Relaxed structures from a DFT study of Al on Si's site next to F on O's site in HfSiO4 (I41/amd)

They can include metastable forms, forms that only their symmetry keeps from distorting, and reference structures, such as a clean host or a free molecule. Many lattices were held, and may come from another functional. Learned potentials proposed many of the starting structures, and made any amorphous part.

A supercell with the defect (1 Al, 1 F, 16 Hf, 63 O and 15 Si atoms), relaxed in r2SCAN:
96
Lattice="-6.5812 -6.5812 -5.9708 -6.5812 6.5812 5.9708 -6.5812 6.5812 -5.9708" pbc="T T T"
O -13.178 0.431 -10.775
Si -13.177 1.649 -9.705
O -11.96 1.641 -8.625
O -14.398 1.683 -8.627
Hf -9.873 1.64 -8.216
O -9.872 -2.846 -7.806
O -9.871 -0.425 -7.787
O -16.453 3.708 -7.835
O -9.872 3.715 -7.778
O -13.159 3.723 -7.134
Si -9.872 -1.646 -6.718
Hf -13.155 1.652 -6.719
Si -16.453 4.907 -6.732
Si -9.872 4.939 -6.708
O -11.084 1.653 -6.308
O -8.66 1.653 -6.307
O -17.666 4.915 -5.652
O -15.24 4.915 -5.652
O -11.077 -1.65 -5.625
O -8.668 -1.65 -5.625
O -11.084 4.966 -5.63
O -8.66 4.966 -5.629
Hf -6.581 -1.649 -5.225
Si -9.872 1.681 -5.231
Hf -13.162 4.945 -5.227
Hf -6.582 4.945 -5.227
O -6.601 -3.717 -4.808
O -13.133 0.429 -4.823
O -6.612 0.429 -4.823
O -13.14 2.863 -4.827
O -6.605 2.863 -4.827
O -13.148 7.013 -4.804
O -9.873 0.463 -4.148
O -9.873 2.88 -4.149
O -16.454 7.002 -4.146
O -9.872 7.008 -3.98
Si -13.145 1.648 -3.75
Si -6.601 1.648 -3.751
Hf -9.872 -1.536 -3.724
Hf -16.453 4.928 -3.737
Hf -9.872 4.957 -3.699
Si -13.15 8.231 -3.734
O -7.808 -1.647 -3.316
O -5.377 -1.643 -3.314
O -14.376 4.94 -3.324
O -11.947 4.934 -3.309
O -7.797 4.933 -3.309
O -5.367 4.94 -3.324
O -14.369 1.647 -2.703
O -11.935 1.649 -2.665
O -7.81 1.649 -2.666
O -5.376 1.647 -2.703
O -14.366 8.222 -2.655
O -11.928 8.265 -2.656
Si -6.59 -1.644 -2.239
Hf -3.291 1.647 -2.23
Hf -9.873 1.663 -2.218
Si -13.165 4.941 -2.241
Si -6.579 4.941 -2.241
Hf -9.873 8.152 -2.156
O -9.872 -0.435 -1.825
O -3.29 -0.444 -1.829
O -9.872 3.713 -1.811
O -9.871 6.126 -1.735
O -6.603 -0.432 -1.164
O -13.164 3.732 -1.162
O -6.582 3.732 -1.162
O -13.157 6.157 -1.166
O -6.586 6.157 -1.165
O -13.167 10.305 -1.164
Hf -13.181 1.648 -0.774
Hf -6.565 1.648 -0.775
Si -9.872 4.892 -0.7
Hf -13.171 8.233 -0.749
O -4.556 1.643 -0.43
O -2.027 1.643 -0.429
O -11.086 1.647 -0.325
O -8.659 1.648 -0.325
O -11.089 8.211 -0.309
O -8.656 8.212 -0.309
O -11.09 4.896 0.362
O -8.654 4.896 0.362
Al -3.292 1.536 0.702
Hf -6.582 4.932 0.745
Si -9.873 1.639 0.75
Si -9.872 8.213 0.772
O -6.563 2.865 1.163
O -9.873 2.845 1.842
F -3.293 2.917 1.791
O -9.873 6.991 1.828
O -9.873 9.439 1.825
Hf -9.872 4.926 2.264
O -7.786 4.939 2.657
O -5.355 4.936 2.654
Si -6.574 4.937 3.732
O -6.56 6.149 4.807

A supercell with the defect (1 Al, 1 F, 16 Hf, 63 O and 15 Si atoms), relaxed in HSE06:
96
Lattice="-6.5812 -6.5812 -5.9708 -6.5812 6.5812 5.9708 -6.5812 6.5812 -5.9708" pbc="T T T"
O -13.179 0.433 -10.777
Si -13.177 1.648 -9.704
O -11.963 1.641 -8.624
O -14.395 1.679 -8.623
Hf -9.872 1.64 -8.217
O -9.873 -2.843 -7.807
O -9.873 -0.427 -7.79
O -16.453 3.711 -7.835
O -9.873 3.717 -7.78
O -13.16 3.726 -7.132
Si -9.873 -1.644 -6.718
Hf -13.154 1.652 -6.719
Si -16.454 4.908 -6.732
Si -9.873 4.937 -6.708
O -11.081 1.654 -6.31
O -8.663 1.654 -6.309
O -17.664 4.917 -5.65
O -11.075 -1.646 -5.624
O -8.67 -1.647 -5.624
O -15.243 4.917 -5.65
O -11.082 4.966 -5.628
O -8.663 4.965 -5.628
Hf -6.582 -1.65 -5.225
Si -9.872 1.682 -5.231
Hf -13.162 4.945 -5.227
Hf -6.583 4.945 -5.227
O -6.604 -3.72 -4.809
O -13.133 0.432 -4.826
O -6.611 0.432 -4.826
O -13.139 2.86 -4.829
O -6.605 2.86 -4.829
O -13.147 7.014 -4.806
O -9.872 0.465 -4.147
O -9.872 2.878 -4.147
O -16.454 7.006 -4.145
O -9.873 7.009 -3.977
Si -13.143 1.648 -3.751
Si -6.601 1.648 -3.751
Hf -9.872 -1.532 -3.723
Hf -16.454 4.929 -3.737
Hf -9.873 4.957 -3.7
Si -13.148 8.23 -3.733
O -7.806 -1.643 -3.318
O -5.381 -1.644 -3.316
O -14.374 4.941 -3.326
O -11.95 4.934 -3.31
O -7.795 4.934 -3.311
O -5.371 4.941 -3.326
O -14.365 1.648 -2.701
O -11.937 1.649 -2.664
O -7.807 1.649 -2.664
O -5.38 1.648 -2.701
O -14.363 8.222 -2.653
O -11.931 8.26 -2.652
Si -6.591 -1.644 -2.239
Hf -3.291 1.647 -2.23
Hf -9.872 1.664 -2.217
Si -13.166 4.941 -2.241
Si -6.579 4.941 -2.241
Hf -9.872 8.147 -2.151
O -9.872 -0.437 -1.827
O -3.291 -0.448 -1.832
O -9.872 3.715 -1.811
O -9.873 6.122 -1.737
O -6.602 -0.435 -1.162
O -13.164 3.734 -1.16
O -6.58 3.734 -1.159
O -13.158 6.154 -1.163
O -6.588 6.154 -1.163
O -13.166 10.307 -1.161
Hf -13.183 1.648 -0.776
Hf -6.561 1.648 -0.775
Si -9.873 4.891 -0.699
Hf -13.172 8.233 -0.748
O -4.553 1.639 -0.436
O -2.029 1.639 -0.436
O -11.083 1.649 -0.327
O -8.661 1.649 -0.327
O -11.085 8.21 -0.31
O -8.659 8.21 -0.31
O -11.088 4.896 0.365
O -8.657 4.896 0.365
Al -3.291 1.53 0.699
Si -9.872 1.64 0.75
Hf -6.582 4.931 0.746
Si -9.872 8.213 0.773
O -6.559 2.861 1.162
O -9.873 2.843 1.844
F -3.29 2.917 1.787
O -9.872 6.995 1.832
O -9.872 9.437 1.827
Hf -9.873 4.926 2.265
O -7.783 4.937 2.655
O -5.357 4.938 2.653
Si -6.573 4.937 3.732
O -6.562 6.146 4.809

A supercell with the defect (1 Al, 1 F, 16 Hf, 63 O and 15 Si atoms), relaxed in PBEsol:
96
Lattice="-6.5812 -6.5812 -5.9708 -6.5812 6.5812 5.9708 -6.5812 6.5812 -5.9708" pbc="T T T"
O -13.179 0.429 -10.786
Si -13.176 1.649 -9.705
O -11.957 1.639 -8.617
O -14.399 1.683 -8.616
Hf -9.872 1.64 -8.216
O -9.873 -2.848 -7.817
O -9.873 -0.423 -7.798
O -16.453 3.707 -7.845
O -9.873 3.713 -7.787
O -13.158 3.721 -7.125
Si -9.873 -1.646 -6.72
Hf -13.155 1.652 -6.72
Si -16.454 4.908 -6.732
Si -9.873 4.939 -6.707
O -11.087 1.653 -6.317
O -8.658 1.653 -6.317
O -8.666 -1.65 -5.617
O -11.079 -1.649 -5.617
O -17.669 4.916 -5.643
O -15.238 4.916 -5.643
O -11.087 4.967 -5.619
O -8.658 4.967 -5.619
Hf -6.582 -1.649 -5.225
Si -9.872 1.682 -5.231
Hf -13.162 4.944 -5.227
Hf -6.583 4.944 -5.227
O -6.601 -3.715 -4.817
O -13.133 0.427 -4.832
O -6.612 0.427 -4.832
O -13.139 2.866 -4.836
O -6.606 2.865 -4.835
O -13.147 7.01 -4.815
O -9.872 0.461 -4.139
O -9.873 2.882 -4.138
O -16.454 7.001 -4.138
O -9.873 7.007 -3.97
Si -13.144 1.648 -3.75
Hf -9.872 -1.538 -3.726
Si -6.601 1.648 -3.75
Hf -16.454 4.93 -3.738
Hf -9.873 4.957 -3.698
Si -13.149 8.23 -3.734
O -7.811 -1.648 -3.327
O -5.375 -1.642 -3.323
O -14.38 4.942 -3.334
O -11.946 4.934 -3.319
O -7.799 4.934 -3.319
O -5.366 4.942 -3.334
O -14.372 1.647 -2.693
O -11.933 1.648 -2.655
O -7.812 1.649 -2.655
O -5.373 1.647 -2.693
O -14.369 8.22 -2.646
O -11.926 8.264 -2.645
Si -6.59 -1.644 -2.239
Hf -3.291 1.647 -2.231
Hf -9.872 1.662 -2.219
Si -13.167 4.941 -2.241
Si -6.579 4.941 -2.241
Hf -9.872 8.154 -2.156
O -9.872 -0.431 -1.833
O -3.292 -0.441 -1.838
O -9.872 3.711 -1.821
O -9.873 6.128 -1.744
O -6.605 -0.43 -1.155
O -13.164 3.729 -1.152
O -6.58 3.729 -1.152
O -13.158 6.159 -1.155
O -6.588 6.159 -1.156
O -13.168 10.302 -1.154
Hf -13.18 1.648 -0.774
Hf -6.564 1.648 -0.774
Si -9.873 4.89 -0.7
Hf -13.171 8.233 -0.748
O -4.556 1.644 -0.438
O -2.026 1.645 -0.438
O -11.089 1.65 -0.334
O -8.656 1.65 -0.334
O -11.091 8.211 -0.317
O -8.654 8.211 -0.317
O -11.093 4.895 0.372
O -8.652 4.895 0.372
Al -3.291 1.53 0.701
Si -9.872 1.641 0.75
Hf -6.582 4.932 0.745
Si -9.872 8.213 0.772
O -6.562 2.866 1.154
F -3.291 2.916 1.8
O -9.872 6.989 1.838
O -9.872 9.442 1.834
O -9.873 2.849 1.851
Hf -9.873 4.926 2.264
O -7.788 4.939 2.648
O -5.353 4.933 2.644
Si -6.573 4.937 3.732
O -6.56 6.151 4.816

A supercell with the defect (1 Al, 1 F, 16 Hf, 63 O and 15 Si atoms), relaxed in RPBE:
96
Lattice="-6.5812 -6.5812 -5.9708 -6.5812 6.5812 5.9708 -6.5812 6.5812 -5.9708" pbc="T T T"
O -13.179 0.426 -10.775
Si -13.177 1.65 -9.705
O -11.954 1.639 -8.627
O -14.404 1.688 -8.627
Hf -9.872 1.64 -8.217
O -9.873 -2.853 -7.805
O -9.872 -0.42 -7.788
O -16.453 3.702 -7.837
O -9.873 3.71 -7.775
O -13.155 3.718 -7.134
Si -9.873 -1.646 -6.72
Hf -13.155 1.652 -6.72
Si -16.454 4.905 -6.733
Si -9.873 4.94 -6.707
O -11.09 1.652 -6.308
O -8.655 1.652 -6.308
O -17.673 4.913 -5.654
O -15.235 4.913 -5.653
O -11.083 -1.648 -5.627
O -8.662 -1.649 -5.627
O -11.09 4.971 -5.629
O -8.655 4.971 -5.629
Hf -6.582 -1.649 -5.226
Si -9.872 1.682 -5.232
Hf -13.162 4.945 -5.227
Hf -6.583 4.945 -5.227
O -6.6 -3.711 -4.808
O -13.131 0.423 -4.822
O -6.613 0.423 -4.822
O -13.139 2.87 -4.825
O -6.605 2.87 -4.825
O -13.146 7.007 -4.804
O -9.873 2.887 -4.15
O -9.872 0.459 -4.149
O -16.454 6.996 -4.149
O -9.873 7.002 -3.978
Si -13.144 1.648 -3.75
Hf -9.872 -1.538 -3.726
Si -6.6 1.648 -3.75
Hf -16.454 4.929 -3.738
Hf -9.873 4.956 -3.698
Si -13.149 8.231 -3.734
O -7.815 -1.652 -3.316
O -5.372 -1.64 -3.313
O -14.383 4.943 -3.323
O -11.942 4.932 -3.308
O -7.803 4.932 -3.309
O -5.362 4.943 -3.323
O -14.376 1.646 -2.704
O -11.929 1.649 -2.665
O -7.815 1.65 -2.665
O -5.368 1.646 -2.703
O -14.372 8.22 -2.656
O -11.922 8.269 -2.656
Si -6.59 -1.644 -2.239
Hf -3.291 1.647 -2.23
Hf -9.872 1.661 -2.218
Si -13.166 4.941 -2.241
Si -6.579 4.941 -2.241
Hf -9.872 8.153 -2.155
O -9.872 -0.429 -1.823
O -3.291 -0.437 -1.828
O -9.872 3.707 -1.812
O -9.873 6.131 -1.732
O -6.608 -0.426 -1.165
O -13.165 3.726 -1.163
O -6.579 3.726 -1.162
O -13.155 6.163 -1.166
O -6.591 6.163 -1.166
O -13.172 10.299 -1.164
Hf -13.179 1.649 -0.774
Hf -6.565 1.649 -0.774
Si -9.873 4.889 -0.699
Hf -13.171 8.234 -0.749
O -4.56 1.643 -0.426
O -2.022 1.644 -0.426
O -11.092 1.648 -0.324
O -8.652 1.648 -0.323
O -11.095 8.214 -0.307
O -8.649 8.213 -0.307
O -11.097 4.892 0.362
O -8.649 4.893 0.362
Al -3.291 1.524 0.7
Hf -6.582 4.932 0.745
Si -9.872 1.64 0.75
Si -9.872 8.213 0.772
O -6.562 2.87 1.163
O -9.873 2.851 1.842
F -3.291 2.92 1.781
O -9.873 6.984 1.826
O -9.872 9.445 1.825
Hf -9.873 4.925 2.265
O -7.792 4.941 2.658
O -5.349 4.93 2.655
Si -6.573 4.937 3.732
O -6.556 6.155 4.806
